First-principles data

Q: What does DD-RSH-CAM give for Se on the F site (Se<sub>F</sub>) in α-AlF<sub>3</sub>?
A: The shortest Se–F separation, defect charge +1 is 1.90 Å, the off-center distance of the Se dopant, charge state +1 is 1.17 Å, the shortest Se–Al separation, defect charge 0 is 2.31 Å, the off-center distance of the Se dopant, charge state 0 is 0.95 Å, the shortest Se–Al separation, defect charge -1 is 2.24 Å and the off-center distance of the Se dopant, charge state -1 is 0.96 Å.